| compound | space group | method | remark | result |
|---|---|---|---|---|
| CaFeSn(PO4)3 | R3c, no. 161 | r2SCAN+U and HSE06 | signs depend on the cell's orientation | piezoelectric charge constant (d15) 1.2 pC/N; piezoelectric charge constant (d22) -0.1 pC/N; piezoelectric charge constant (d31) 0.5 pC/N; piezoelectric charge constant (d33) 1.0 pC/N |
| Cu2ZnGeSe4 | I-4, no. 82 | r2SCAN meta-GGA | signs depend on the cell's orientation | piezoelectric charge constant (d14) 0.0 pC/N; piezoelectric charge constant (d15) -1.1 pC/N; piezoelectric charge constant (d31) -0.4 pC/N; piezoelectric charge constant (d36) -1.1 pC/N |
| RbOH | Cmc2_1, no. 36 | r2SCAN meta-GGA | signs depend on the cell's orientation | piezoelectric charge constant (d15) -4.8 pC/N; piezoelectric charge constant (d24) -2.6 pC/N; piezoelectric charge constant (d31) 2.4 pC/N; piezoelectric charge constant (d32) 8.1 pC/N; piezoelectric charge constant (d33) -7.5 pC/N |
| Cu2InAlSe3S | P1 | r2SCAN meta-GGA | signs depend on the cell's orientation | piezoelectric charge constant (d21) 0.3 pC/N; piezoelectric charge constant (d22) 0.1 pC/N; piezoelectric charge constant (d23) -0.5 pC/N; piezoelectric charge constant (d24) 0.2 pC/N; piezoelectric charge constant (d25) 3.4 pC/N; piezoelectric charge constant (d26) 1.0 pC/N |
| Cd2SeS | I-42d | r2SCAN+rVV10 and r2SCAN | signs depend on the cell's orientation | piezoelectric charge constant (d14) -12.0 pC/N; piezoelectric charge constant (d36) -11.8 pC/N |
| indium sulfide In2S3 | I4_1md, no. 109 | r2SCAN+rVV10 and r2SCAN | signs depend on the cell's orientation | piezoelectric charge constant (d15) -13.0 pC/N; piezoelectric charge constant (d31) -4.4 pC/N; piezoelectric charge constant (d33) 5.7 pC/N |
| MgInCrO4 | P4122 | r2SCAN+U and HSE06 | signs depend on the cell's orientation | piezoelectric charge constant (d14) -0.3 pC/N |
| copper vanadium oxide CuV3O8 | Cm, no. 8 | PBEsol+U | signs depend on the cell's orientation | piezoelectric charge constant (d11) -16.7 pC/N; piezoelectric charge constant (d12) 8.7 pC/N; piezoelectric charge constant (d13) 8.6 pC/N; piezoelectric charge constant (d15) 8.3 pC/N; piezoelectric charge constant (d24) 13.1 pC/N; piezoelectric charge constant (d26) -24.3 pC/N |
| indium telluride InTe | R3m, no. 160 | r2SCAN+rVV10 and r2SCAN | signs depend on the cell's orientation | piezoelectric charge constant (d15) 4.9 pC/N; piezoelectric charge constant (d22) -0.2 pC/N; piezoelectric charge constant (d31) 0.0 pC/N; piezoelectric charge constant (d33) 1.9 pC/N |
| AgTiMoO6 | P1 | r2SCAN and HSE06 | signs depend on the cell's orientation | piezoelectric charge constant (d31) -1.7 pC/N; piezoelectric charge constant (d32) 0.1 pC/N; piezoelectric charge constant (d33) -1.3 pC/N; piezoelectric charge constant (d34) -4.0 pC/N; piezoelectric charge constant (d35) -7.7 pC/N; piezoelectric charge constant (d36) 14.4 pC/N |
| Ba3Ti2O7 | Fmm2 | r2SCAN meta-GGA | signs depend on the cell's orientation | piezoelectric charge constant (d15) -135 pC/N; piezoelectric charge constant (d24) -2.4 pC/N; piezoelectric charge constant (d31) -14.5 pC/N; piezoelectric charge constant (d32) 12.5 pC/N; piezoelectric charge constant (d33) -23.7 pC/N |
| Ag4HfTe4 | I-42m | r2SCAN+rVV10 and r2SCAN | signs depend on the cell's orientation | piezoelectric charge constant (d14) -13.5 pC/N; piezoelectric charge constant (d36) -2.3 pC/N |